First-principles data

formula	space group	case	functional	remark	result
PdSn3	Cmce, #64	+3% biaxial strain in the (100) plane	PBEsol	doubtful	E_strain 18.12 meV per atom
Y2RuZnC	P4/mmm, #123	-1% biaxial strain in the (100) plane	PET-OMat-S (machine-learned potential)	-	E_strain 3.803 meV per atom; average in-plane stress (tensile positive) -3.273 GPa
MgPb3S2SeTe	I4mm, #107	+1.6% uniaxial strain along [110]	CHGNet 0.3.0 (machine-learned potential)	-	E_strain 0.376 meV per atom; uniaxial stress (tension positive) 0.262 GPa
ZrAl3-type Pd3In	I4/mmm	+0.5% biaxial strain in the (001) plane	r2SCAN	-	E_strain 0.281 meV per atom; average in-plane stress (tensile positive) 0.553 GPa